unsupported (001) nanosheet comprising 6 cationic layers of orthorhombic Pca21-HfO₂, polar axis c, 1×2 cell, with 2 × (OH⁻ added on the positive face and H⁺ added on the negative face), doped with 1 Ta for Hf and 1 N for O per 52 Å² cell, dopants in the outermost cation layer at the polarization's negative face; r2SCAN+rVV10 (remark: not checked against measurements; includes a lasting rearrangement of the host); shortest distance from Ta to N: 4.58 Å; mean change in the bond vectors far from the dopants: 0.02 Å